DFT results

Formula  Symmetry  System  Theory  Computed E$_g$ (direct) [eV]
ordered Mg$_{0.2}$Zn$_{0.8}$Se$_{0.2}$Te$_{0.8}$  R3m, #160  under an applied pressure of 4 GPa  WC  0.968
Sn5ZnS3Se3  R3  -  hybrid DFT (HSE06)  1.294